With HSE06 on r²SCAN geometries, we obtain for an O atom (bonded to 1 In and 2 Ga at 1.84 to 2.29 Å) in amorphous In-Ga-Zn oxide (In:Ga:Zn = 2:3:1) (defect-free, quenched sample 7) (remark: such values missed their lab check; a learned potential made the glass) a ¹⁷O quadrupolar coupling constant C_Q of 5.83 MHz. With RPBE on r²SCAN geometries, we obtain for one impact of a neutral 25 eV H atom on a-SiO₂ with surface Si–CH₃ groups (4.1 nm⁻²) (incident along the normal, aimed at a point 0.1 Å from the highest Si atom, on a line that passes 1.28 Å from H 1.7 Å above the top and 1.40 Å from C 0.8 Å above the top, slab at 0 K, at the moment of the greatest force on the projectile) (remark: not checked against measurements; the pseudopotentials make the closest collision's repulsion too low; one trajectory, not a mean; a learned potential made the glass) a relative potential energy (reference: substrate at rest, projectile far from the surface) of 23.65 eV. With r²SCAN+rVV10, we obtain for the reaction S-H* + SiH3(NiPr2) → S-SiH3* + HNiPr2 (first ligand exchange) on zinc-blende ZnS(110), with one H2S for each top Zn, a third of them split into SH and H (1.22 nm² cell) (remark: not checked against measurements; the reference surface relaxed to a lower form) an adsorption energy of the reactant before it reacts (negative values mean binding) of -0.47 eV, an E(separated products) − E(separated reactants) of 0.53 eV, a best-site reaction energy including product desorption, from separated reactants to separated products (best of the sites found) of -0.42 eV, an energy of reaction from isolated reactants to adsorbed products, before any product desorbs of -0.67 eV and a desorption energy E_des (gaseous product) of 1.19 eV. With binary-encounter-Bethe (BEB) theory on G0W0 levels//ωB97X-D3(BJ), we obtain for gaseous P(SH)2 (name: bis(sulfanyl)phosphorus) (remark: not checked against measurements) a 8 eV total electron ionisation (EI) cross-section of 0.0461 Å², a 10 eV total electron ionisation (EI) cross-section of 0.404 Å², a 12 eV total electron ionisation (EI) cross-section of 1.30 Å², a 15 eV total electron ionisation (EI) cross-section of 3.25 Å², a 20 eV total electron ionisation (EI) cross-section of 6.38 Å² and a 30 eV total electron ionisation (EI) cross-section of 10.2 Å².